DFT results

amorphous indium-zinc oxide (1:3 In:Zn), O atom (bonded to 2 In and 2 Zn; 2.84 Å from the defect) at an O vacancy holding one H (charge +1; as H on metal; the missing O was bonded to 1 In and 3 Zn; nearest metals Zn at 1.9 Å, Zn at 1.9 Å, Zn at 2.5 Å, In at 2.7 Å and In at 3.3 Å) by HSE06 on r²SCAN geometries (remark: such values missed their lab check; a learned potential made the glass; the structure isn't a minimum in HSE06) → ¹⁷O C_Q -2.45 MHz
dissociative electron capture by gaseous Ni(CO)3(PH3) to form the Ni(CO)2(PH3)⁻ anion and neutral CO by B2GP-PLYP-D3(BJ)//ωB97X-D3(BJ) (remark: not checked against measurements; the double hybrid and the other functionals disagree; spin-contaminated) → 0 K thermochemical limit for the reaction 1.41 eV
low-density amorphous InGaZnO4 (5.53 g/cm³), O atom (bonded to 3 In and 1 Zn; 2.82 Å from the defect) at an O vacancy holding one H (charge -1; as H on metal; the missing O was bonded to 3 In and 1 Ga; nearest metals Ga at 2.0 Å, In at 2.2 Å, In at 2.3 Å, In at 2.7 Å and In at 3.0 Å) by LAK on r²SCAN geometries (remark: such values missed their lab check; a learned potential made the glass; metals trap two of the electrons, and in HSE06 such forms are almost never as stable as charge +1) → ¹⁷O C_Q 1.58 MHz
Si0.5Ge0.5(100) passivated with OH on the Si end and H on the Ge end of every dimer, switching sides from one dimer to the next in the row, O atom (in CO2; bonded to C; accepting an H bond from O) of reacted CO2 (inserted into a surface Ge-Si bond), at a coverage of 0.82/nm² by HSE06 ΔSCF on r²SCAN+rVV10 geometries (remark: one random arrangement of the alloy; other products may be lower; less sure, as electrons probably drifted into a level that the hole pulls down) → BE(O 1s) relative to E_vac of the surface prior to adsorption (single-line experimental calibration) 535.91 eV
NH2-functionalized α-cristobalite SiO2(101) (4.9 groups nm⁻²), reaction N-H* + MoCl5 → N-MoCl4* + HCl, 1.63 nm² supercell, gas pressure 10 Pa by transition-state theory on r²SCAN+rVV10 (remark: this method missed its lab check on sticking probabilities; the slab has a lower form; the surface is metastable, as it has a lower form) → activation energy for reaction out of the adsorbed state from the Arrhenius equation at 250 °C 0.45 eV, log10 of the attempt frequency for reaction from the adsorbed state in s⁻¹ at 250 °C 12.3, lg(k/s⁻¹) for the reaction starting from the adsorbed state, 250 °C 8.0, log10 of the reaction probability at 250 °C 0.0
reaction Al(SiCl3)Cl2⁺(g, rearranged) → Al(SiCl3)Cl⁺(g) + Cl(g) by ωB97M-V//ωB97X-D3(BJ) (remark: not checked against measurements) → energy of dissociation at 0 K 2.90 eV
gaseous ZrCl3(Me-amd), name: trichloro(N,N'-dimethylacetamidinato)zirconium by ωB97X-D3(BJ) → Hirshfeld charge q(Zr) 0.62 e, min. signed Hirshfeld charge on one Cl atom -0.23 e, maximum Cl partial atomic charge (Hirshfeld) -0.20 e, Hirshfeld charge on the N,N'-dimethylacetamidinato ligand 0.03 e
the reaction CH2CH(CH)O* → CH2CH(C)O* + H* on Mo(111) by optB88-vdW//rev-vdW-DF2 (remark: not checked against measurements) → reaction energy with each species adsorbed separately -0.65 eV
the reaction Ir(hfac)(CO)* → Ir(hfac)* + CO* on Ir(211), hfac: hexafluoroacetylacetonate by r²SCAN+rVV10//rev-vdW-DF2 (remark: this method puts whole depositions too far uphill) → reaction energy with each species adsorbed separately -0.50 eV
MoP (space group P-6m2), free-standing 1.11 nm thick (0001) film, 7 atomic layers, both faces Mo-terminated, with 5.5 H atoms/nm² adsorbed in an ordered layer on the top face, 300 K, current along [11-20] by PBEsol on rescaled r²SCAN geometries (remark: not checked against measurements) → ballistic Landauer conductance per width 8.67 G₀/nm, ballistic conductance normalised to cross-sectional area 0.607 ×10¹⁵ S/m², (G_bal/A)/(G_bal/A)_bulk 0.967, conductivity normalised by its bulk value at the same constant τ 0.425, ballistic conductance normalized to the clean-film value in the same crystallographic direction 0.891
antiparallel bilayer of SnS2 on ZrS2 midway between AbC AcB and AbC BaC stacking, atomic planes listed from the bottom, A/B/C for anions, layers strained to share one in-plane unit cell by r²SCAN+rVV10 (remark: not checked against measurements) → ΔE vs. AbC AcB stacking 19.65 meV per unit cell, d_int (distance between the layers' facing atomic planes) 3.166 Å, dipole potential step (upper vacuum relative to lower vacuum) 23.7 mV
Si dangling bond back-bonded to two O atoms and one Si atom near the SiO2/Si0.75Ge0.25(110) interface (Si0.75Ge0.25 strained to Si), 1.4 Å into the amorphous SiO2 from interface 1, total charge 0, reaction: Si-H → bare Si + H in a nearby bond by HISS + transition-state theory with a kT/h prefactor (remark: one path at one site in one model; the bonds that change differ from those named; a lower spin state wasn't relaxed; the same calculation in HSE06 missed its lab check) → log10 kf (kf in s⁻¹, ZPE-corrected) at 125 °C -28.9, log10 kf (kf in s⁻¹, ZPE-corrected) at 400 °C -11.6, log10 of the ZPE-corrected reverse rate constant in s⁻¹ at 125 °C 4.5, log10 of the ZPE-corrected reverse rate constant in s⁻¹ at 400 °C 8.2
aqueous-phase Si–O bond scission in the SiO2 model cluster SiF3-OSiH3 by H2O with the assistance of ethylenediamine (EDA), associative pathway, 3 additional explicit waters, etchant concentration 1 mol/L by ωB97M-V/C-PCM//B3LYP-D4 (remark: this method missed its lab check) → reactant-complex free energy at 25 °C, referenced to the free reactants 32.3 kJ mol⁻¹, Gibbs free energy of the first intermediate (adduct) relative to the separated reactants at 25 °C -51.7 kJ mol⁻¹, free energy of the Si–O bond-forming/H-transfer transition state TS2 at 25 °C relative to the reactants at infinite separation -8.1 kJ mol⁻¹, ΔG of the second intermediate vs. separated reactants (adduct, 25 °C) -35.6 kJ mol⁻¹, ΔG‡ for Si-O cleavage with H transfer via TS3 measured from the separated reactants at 25 °C -7.8 kJ mol⁻¹, Gibbs free energy of the product complex relative to the separated reactants at 25 °C -38.2 kJ mol⁻¹
clean (-111) surface of monoclinic ZrO2, ordered monolayer of the amine C8H19N (R-NH2 → RNH2*, R = octyl), 4.51 molecules/nm², 2 per cell by rev-vdW-DF2 (remark: this kind of calculation missed its lab check) → monolayer height, measured from the uncoated surface's highest atom to the molecules' highest atom with H omitted 9.8 Å
pseudomorphic Fe/Ag(100), 1-ML overlayer by r²SCAN+rVV10 → electronic work function (EWF) 4.20 eV, nearest-neighbor distance from the first layer to substrate Ag 2.74 Å, net atomic charge from Bader analysis, per first-layer atom 0.24 e, magnitude of the Hirshfeld spin population N↑ − N↓ per atom in the top layer 3.23 μ_B, surface-layer d-band centre with respect to the Fermi level -1.43 eV
uncovered (0001) face of ruthenium, S atom (in CH3S; bonded to C, and to 3 Ru of the surface) of reacted MeSH (split into CH3S (on Ru) and H (on Ru)), at a coverage of 0.99/nm² by PBEsol ΔSCF on r²SCAN+rVV10 geometries (remark: not checked against measurements; other products may be lower) → core-level S 2p3/2 binding-energy shift (relative to S bonded to H and C in gaseous MeSH, after adding the adsorbate-free surface's work function) -1.33 eV